With r2SCAN+U, we obtain for Bi₂ZnNiO₆ in P2₁/c, #14 a magnetization M of 0.0 Bohr magnetons per atom. With r2SCAN+rVV10, we obtain for C₁₆H₁₄N₄ in P2₁/c, #14 a mean atomic volume of 9 A^3/atom. With r2SCAN, we obtain for Nb2MoRh9 in P4/mmm an unscreened Drude plasma frequency ħω_p of 5.31 eV, a smallest principal value of unscreened ħω_p of 4.98 eV, a position of the lowest plasmon resonance of 9.69 eV, a solar absorptance at zero transmittance of 32 %, a T_vis of a 10 nm film of 7 % and a hyperbolic bandwidth of 0.00 eV. Calculations on Sc2Pt4SnSi in Amm2 with r2SCAN yield an interband imaginary permittivity ε″ at 3 eV of 15 and an interband imaginary permittivity ε″ at 5 eV of 11. Calculations on Mg2InSbO6 in R3 with r2SCAN shifted to the HSE06 gap yield a refractive index perpendicular to the c axis at 589 nm of 1.91 and a n (E ∥ c, λ = 589 nm) of 1.89. Calculations on Pd₄ZnAl₃ in R3̄m, #166 with r2SCAN yield a DOS(EF) of 0.33 per eV per atom. Calculations on MoRh2Zn2 in Cmmm with r2SCAN yield a volume-specific absorption cross-section σ_abs/V of a small sphere in H₂O (400–700 nm) of 9.9 μm²/μm³ and a volume-specific absorption cross-section σ_abs/V of a small sphere in H₂O (700–1350 nm) of 3.4 μm²/μm³. With r2SCAN+U, we obtain for U₂Ta₆O₁₉ in Cmcm, #63 an effective density of states in the valence band at 300 K of 7.9e+20 cm⁻³, a separation of the two highest valence bands in the VBM spin channel of 0.00 eV and an absolute energy difference between the majority- and minority-spin VBMs of 2.19 eV. Calculations on TlCuPuSeS₂ in P2₁/m, #11 with r2SCAN+rVV10 yield a Cu magnetic moment of -0.09 μB, a Pu magnetic moment of 4.22 μB and a Se magnetic moment of -0.08 μB. Calculations on LiMnIrH6 in F-43m with r2SCAN yield a mean atomic volume of 8 A^3/atom. With r2SCAN+rVV10 shifted to the HSE06 gap, we obtain for Ag3TeS3I in R3m a refractive index perpendicular to the c axis at 589 nm of 3.14 and a n (E ∥ c, λ = 589 nm) of 2.99. With r2SCAN+rVV10, we obtain for Cs₃RbK₂Cl₆ in C2/m, #12 a conduction-band density-of-states effective mass of 0.43 m₀, a CB effective density of states at 300 K of 7.1e+18 cm⁻³, a splitting between the lowest and second-lowest conduction bands of 1.28 eV, a mh of 6.1 m₀, a hole DOS effective mass of 9.8 m₀ and an effective density of states in the valence band at 300 K of 7.7e+20 cm⁻³. With r2SCAN, we obtain for Sr₂CuAu₄Si₃ in P4̄m2, #115 a Fermi-level density of states g(EF) in the presence of SOC of 0.33 per eV per atom. With r2SCAN, we obtain for ThTl in Pbcm, #57 a partial DOS of Th 6d states at EF per eV and Th atom of 0.92, a partial DOS of Th 5f states at EF per eV and Th atom of 0.27, a partial DOS of Tl 6s states at EF per eV and Tl atom of 0.015 and a partial DOS of Tl 6p states at EF per eV and Tl atom of 0.38. With r2SCAN, we obtain for Sr₄Mg₆F₁₉ in I23, #197 a shortest Mg–F distance of 1.96 Å and a shortest Sr–F distance of 2.59 Å. Calculations on TbNi₂Si₂ in I4/mmm, #139 with r2SCAN yield a plasma frequency of 5.05 eV, a r.m.s. Fermi speed of 4.77 ×10⁵ m/s, a bulk resistivity × electron mean free path of 10.3 ×10⁻¹⁶ Ω m², a lowest Drude plasma frequency of 4.57 eV, a largest intraband plasma frequency of 5.88 eV and a resistivity–mean free path product along the best axis of 8.30 ×10⁻¹⁶ Ω m². Calculations on Ca3Sn2 in P4/mbm with r2SCAN yield a maximum ρλ over the transport axes of 96.4 ×10⁻¹⁶ Ω m² and a transport spin polarization of -2 %. Calculations on Ti₈Si₂C₃N₃ in P3̄m1, #164 with r2SCAN yield an average Ti Bader charge of 1.66 e, an average Si Bader charge of -1.09 e, an average C Bader charge of -1.86 e and an average N Bader charge of -1.85 e. With r2SCAN, we obtain for HfZr₄ in Imma, #74 a R at λ = 450 nm of 55 %, a R at λ = 550 nm of 55 %, a R at λ = 633 nm of 58 % and a R at λ = 650 nm of 58 %. Calculations on C14H10FNO2 in P21 with HSE06 yield a calculated lowest direct bandgap of 3.82 eV and a calculated fundamental gap including spin–orbit effects of 3.48 eV. With r2SCAN, we obtain for NdRh₃C in Pm3̄m, #221 a mean Bader basin volume V_Bader of Nd of 16.4 Å³, a mean Bader basin volume V_Bader of Rh of 16.6 Å³ and a mean Bader basin volume V_Bader of C of 8.1 Å³. Calculations on NpCr₂Si₂ in I4/mmm, #139 with r2SCAN yield a ΔEf of -0.4 eV/atom. With r2SCAN+rVV10, we obtain for HgCdTe₂ in Pnma, #62 a Cd-site Vzz of 13.1 ×10²¹ V/m² and a cadmium electric field gradient (EFG) asymmetry parameter of 0.32. With r2SCAN, we obtain for Ag6ZnGa in P-1 a Ga 4p orbital occupancy per atom of 2.6 and a centre of gravity of the occupied Ga 4p states with respect to the Fermi energy of -3.11 eV. With r2SCAN, we obtain for ZrMoFe in Amm2, #38 a Zr 4d orbital occupancy per atom of 3.1, a centre of gravity of the occupied Zr 4d states with respect to the Fermi energy of -1.85 eV, a Mo 4d orbital occupancy per atom of 5.4, a centre of gravity of the occupied Mo 4d states with respect to the Fermi energy of -2.30 eV, a Fe 3d orbital occupancy per atom of 6.6 and a centre of gravity of the occupied Fe 3d states with respect to the Fermi energy of -2.68 eV. Calculations on Co₂Ni₆Ir in C2/m, #12 with r2SCAN yield a stiffness coefficient c44 of 164 GPa, a stiffness coefficient c55 of 95.5 GPa, a stiffness coefficient c66 of 148 GPa, a stiffness coefficient c15 of 27.7 GPa, a stiffness coefficient c25 of 20.9 GPa and a stiffness coefficient c35 of -37.8 GPa. Calculations on Cs₃NdHo₂Se₆ in C2/m, #12 with r2SCAN+rVV10 shifted to the HSE06 gap (remark: 4f levels left out) yield a photon energy at which the direct absorption coefficient reaches 1 μm⁻¹ of 3.24 eV, a calculated excess of the optical onset over the energy gap of 0.68 eV, a photon energy at which the direct absorption coefficient reaches 10 μm⁻¹ of 3.34 eV, a coefficient of direct absorption for 589 nm light of 0.00 per μm and a η_max of an ideal 0.5 μm thick solar cell (direct transitions only) of 2.1 %. With r2SCAN+rVV10, we obtain for La₃GeTe₂ in Immm, #71 a stiffness coefficient c11 of 102 GPa, a stiffness coefficient c12 of 14.8 GPa, a stiffness coefficient c13 of 59.6 GPa, a stiffness coefficient c22 of 154 GPa, a stiffness coefficient c23 of 16.7 GPa and a stiffness coefficient c33 of 97.7 GPa. With r2SCAN+U, we obtain for Ni₂CoSbO₆ in P1, #1 a Ni 3d orbital occupancy per atom of 8.2, a mean energy of the filled nickel 3d states measured from the valence band edge of -2.56 eV, a Co 3d orbital occupancy per atom of 6.8, a mean energy of the filled cobalt 3d states measured from the valence band edge of -5.07 eV, a Sb 5s orbital occupancy per atom of 0.7 and a mean energy of the filled antimony 5s states measured from the valence band edge of -8.50 eV. Calculations on Li₄NiRhO₆ in C2, #5 with r2SCAN+U yield a Ni magnetic moment of -0.24 μB and a Rh magnetic moment of 0.54 μB. Calculations on Cs₂SeI₄ in I4/mmm, #139 with r2SCAN+rVV10 shifted to the HSE06 gap yield a calculated excess of the optical onset over the energy gap of 0.54 eV, a photon energy at which the direct absorption coefficient reaches 10 μm⁻¹ of 2.99 eV, a coefficient of direct absorption for 589 nm light of 0.00 per μm and a η_max of an ideal 0.5 μm thick solar cell (direct transitions only) of 5.9 %. With r2SCAN+rVV10, we obtain for KSrSmBr6 in P-31c (remark: 4f levels left out) a calculated lowest direct bandgap of 4.84 eV.